Computed values

ordered Ba$_{0.75}$Ca$_{0.25}$Te (Cmmm) was studied in r²SCAN+rVV10 shifted to the HSE06 gap, where its index of refraction for a-polarized light (589 nm) equals 2.59, its real part of the refractive index for E ∥ b at 589 nm equals 2.58 and its real part of the refractive index for E ∥ c at 589 nm equals 2.58. Rb$_{2}$PuBr$_{2}$Cl$_{4}$ (C2/m) was studied in r²SCAN+rVV10 shifted to the HSE06 gap, where its real part of the refractive index for E ∥ b at 589 nm equals 1.78, its principal refractive index at 589 nm (axis inclined 21° to c) equals 1.80 and its n (λ = 589 nm, E at 54° to a) equals 1.87. Within r²SCAN+rVV10 shifted to the HSE06 gap, RbSmSe$_{2}$ (R-3m) is found to have a n(E ⊥ c) at 589 nm of 2.47 and a real part of the refractive index for E ∥ c at 589 nm of 2.31. Within r²SCAN shifted to the HSE06 gap, Bi$_{6}$ZnO$_{8}$(SO$_{4}$)$_{2}$ (C2) is found to have a n (λ = 589 nm, E at 5° to a) of 2.06, a real part of the refractive index for E ∥ b at 589 nm of 2.13 and a refractive index at 589 nm nearly normal to the ab plane of 2.17. Within r²SCAN shifted to the HSE06 gap, SrLu$_{2}$F$_{8}$ (C2/m) is found to have a principal refractive index at 589 nm (axis inclined 33° to c) of 1.54, a n (λ = 589 nm, E at 21° to a) of 1.56 and a real part of the refractive index for E ∥ b at 589 nm of 1.56. Within r²SCAN+rVV10 shifted to the HSE06 gap, ordered Cs$_{0.5}$K$_{0.5}$PbCl$_{3}$ (R3) is found to have a n(E ⊥ c) at 589 nm of 1.95 and a real part of the refractive index for E ∥ c at 589 nm of 1.93. Within r²SCAN shifted to the HSE06 gap, DyTmO$_{2}$(OH)$_{2}$ (Pm) is found to have an index of refraction at 589 nm for light polarized perpendicular to the ab-plane of 1.82, a real part of the refractive index for E ∥ b at 589 nm of 1.87 and an index of refraction for a-polarized light (589 nm) of 1.87. Sr$_{6}$Bi$_{2}$AsN (P2$_{1}$/c) was studied in r²SCAN+rVV10 shifted to the HSE06 gap, where its n (λ = 589 nm, E at 47° to a) equals 3.60, its real part of the refractive index for E ∥ b at 589 nm equals 3.65 and its principal refractive index at 589 nm (axis inclined 12° to c) equals 3.72. Ba$_{2}$ZrSe$_{2}$S$_{2}$ (I4/mmm) was studied in r²SCAN+rVV10 shifted to the HSE06 gap, where its n(E ⊥ c) at 589 nm equals 3.17 and its real part of the refractive index for E ∥ c at 589 nm equals 3.20. Within r²SCAN shifted to the HSE06 gap, Sr4Zr3TiO12 (P-1) is found to have a refractive index at 589 nm in a direction 30° from the b axis of 2.07, a n (λ = 589 nm, E at 44° to a) of 2.08 and a n (λ = 589 nm, E at 46° to a) of 2.09. CsLaO2 (P63/mmc) was studied in r²SCAN shifted to the HSE06 gap, where its n(E ⊥ c) at 589 nm equals 1.98 and its real part of the refractive index for E ∥ c at 589 nm equals 1.92. Within r²SCAN shifted to the HSE06 gap, ScVCo$_{2}$Sb$_{2}$ (Pmn2$_{1}$) is found to have an index of refraction for a-polarized light (589 nm) of 5.83, a real part of the refractive index for E ∥ b at 589 nm of 6.04 and a real part of the refractive index for E ∥ c at 589 nm of 5.65. Within r²SCAN shifted to the HSE06 gap, SrZn2As2 (Pnma) is found to have an index of refraction for a-polarized light (589 nm) of 4.40, a real part of the refractive index for E ∥ b at 589 nm of 3.65 and a real part of the refractive index for E ∥ c at 589 nm of 4.29. Tl$_{2}$CuMnBr$_{5}$ (Cmc2$_{1}$) was studied in r²SCAN+U+rVV10 shifted to the HSE06 gap, where its index of refraction for a-polarized light (589 nm) equals 2.18, its real part of the refractive index for E ∥ b at 589 nm equals 2.17 and its real part of the refractive index for E ∥ c at 589 nm equals 2.14. Na$_{3}$Ca$_{2}$EuBiSb$_{2}$ (Amm2) was studied in r²SCAN+rVV10 shifted to the HSE06 gap, where its index of refraction for a-polarized light (589 nm) equals 3.23, its real part of the refractive index for E ∥ b at 589 nm equals 3.13 and its real part of the refractive index for E ∥ c at 589 nm equals 3.13. C$_{6}$H$_{8}$N$_{2}$O$_{2}$ (P2$_{1}$/c) was studied in r²SCAN+rVV10 shifted to the HSE06 gap, where its principal refractive index at 589 nm (axis inclined 39° to c) equals 1.54, its real part of the refractive index for E ∥ b at 589 nm equals 2.01 and its n (λ = 589 nm, E at 51° to a) equals 2.51. Within r²SCAN+rVV10 shifted to the HSE06 gap, NH$_{4}$Sm(C$_{2}$O$_{4}$)(SO$_{4}$)·H$_{2}$O (P2$_{1}$/c) is found to have a n (λ = 589 nm, E at 3° to a) of 1.65, a real part of the refractive index for E ∥ b at 589 nm of 1.65 and a refractive index at 589 nm nearly normal to the ab plane of 1.68. KNa$_{2}$VBr$_{6}$ (R3) was studied in r²SCAN+U+rVV10 shifted to the HSE06 gap, where its n(E ⊥ c) at 589 nm equals 1.83 and its real part of the refractive index for E ∥ c at 589 nm equals 1.84. CuCoGaO$_{4}$ (Imma) was studied in r²SCAN+U shifted to the HSE06 gap, where its index of refraction for a-polarized light (589 nm) equals 3.43, its real part of the refractive index for E ∥ b at 589 nm equals 3.27 and its real part of the refractive index for E ∥ c at 589 nm equals 4.49. Cs$_{2}$Rb$_{2}$CdP$_{2}$ (R-3m) was studied in r²SCAN+rVV10 shifted to the HSE06 gap, where its n(E ⊥ c) at 589 nm equals 2.50 and its real part of the refractive index for E ∥ c at 589 nm equals 3.16. Eu(NH$_{3}$)(BH$_{4}$)$_{2}$ (Pnma) was studied in r²SCAN shifted to the HSE06 gap, where its index of refraction for a-polarized light (589 nm) equals 1.69, its real part of the refractive index for E ∥ b at 589 nm equals 1.70 and its real part of the refractive index for E ∥ c at 589 nm equals 1.70. Sr$_{2}$GeTe$_{4}$ (P2$_{1}$/m) was studied in r²SCAN+rVV10 shifted to the HSE06 gap, where its real part of the refractive index for E ∥ b at 589 nm equals 3.08, its refractive index along a* (λ = 589 nm) equals 3.13 and its real part of the refractive index for E ∥ c at 589 nm equals 3.37. Within r²SCAN+U+rVV10 shifted to the HSE06 gap, C$_{16}$H$_{20}$MnN$_{2}$O$_{18}$ (P-1) is found to have a refractive index at 589 nm in a direction 30° from the b axis of 1.59, a n (λ = 589 nm, E at 20° to a) of 1.90 and a principal refractive index at 589 nm (axis inclined 10° to c) of 2.11. Within r²SCAN+rVV10 shifted to the HSE06 gap, BrF$_{3}$ (Cmc2$_{1}$) is found to have an index of refraction for a-polarized light (589 nm) of 1.42, a real part of the refractive index for E ∥ b at 589 nm of 1.92 and a real part of the refractive index for E ∥ c at 589 nm of 1.97. Within r²SCAN shifted to the HSE06 gap, LuCu$_{2}$ScO$_{2}$Se$_{2}$ (P4mm) is found to have a n(E ⊥ c) at 589 nm of 3.06 and a real part of the refractive index for E ∥ c at 589 nm of 2.90. Tl$_{2}$USb$_{2}$S$_{6}$ (P-1) was studied in r²SCAN+rVV10 shifted to the HSE06 gap, where its refractive index at 589 nm nearly normal to the ab plane equals 2.62, its n (λ = 589 nm, E at 38° to a) equals 2.88 and its refractive index at 589 nm in a direction 8° from the b axis equals 2.92. ZrP$_{2}$S$_{6}$ (R3) was studied in r²SCAN+rVV10 shifted to the HSE06 gap, where its n(E ⊥ c) at 589 nm equals 2.86 and its real part of the refractive index for E ∥ c at 589 nm equals 2.54. Within r²SCAN+U shifted to the HSE06 gap, AgCrF5 (C2/m) is found to have a refractive index at 589 nm nearly normal to the ab plane of 1.62, a real part of the refractive index for E ∥ b at 589 nm of 1.87 and a n (λ = 589 nm, E at 4° to a) of 2.83. LaLuCu2O2S2 (P4mm) was studied in r²SCAN shifted to the HSE06 gap, where its n(E ⊥ c) at 589 nm equals 2.75 and its real part of the refractive index for E ∥ c at 589 nm equals 2.58. Within r²SCAN+U shifted to the HSE06 gap, NiP$_{3}$O$_{9}$ (Pbcm) is found to have an index of refraction for a-polarized light (589 nm) of 2.01, a real part of the refractive index for E ∥ b at 589 nm of 1.82 and a real part of the refractive index for E ∥ c at 589 nm of 1.67. Within r²SCAN+rVV10 shifted to the HSE06 gap, CsSmGeS4 (P212121) is found to have an index of refraction for a-polarized light (589 nm) of 2.33, a real part of the refractive index for E ∥ b at 589 nm of 2.28 and a real part of the refractive index for E ∥ c at 589 nm of 2.23. AgCoCrF$_{6}$ (P-31c) was studied in r²SCAN+U shifted to the HSE06 gap, where its n(E ⊥ c) at 589 nm equals 1.59 and its real part of the refractive index for E ∥ c at 589 nm equals 1.57.